First-principles data

We ran PET-OMat-S (machine-learned potential) on the (110) surface plane of titanium tantalum silicide TiTaSi4 (F222) (8.3 Å film) and found that its surface energy γ is 2.33 J/m^2.

When the (11-20) surface plane of Sn2CGe (P3m1) (7.9 Å film) is calculated with GGA-PBEsol (remark: doubtful: it includes the strain energy of another functional's geometry), the surface energy γ is 0.49 J/m^2.

When the (110) surface plane of MnCuCdAl intermetallic (P4mm) (6.0 Å film) is calculated with LDA (remark: doubtful: it includes the strain energy of another functional's geometry), the surface energy γ is 1.59 J/m^2.

We ran GGA-PBE on the (110) surface of chalcopyrite AgGaSe2 (I-42d) (6.3 Å film) (remark: doubtful: it includes the strain energy of another functional's geometry) and found that its surface energy γ is 0.25 J/m^2.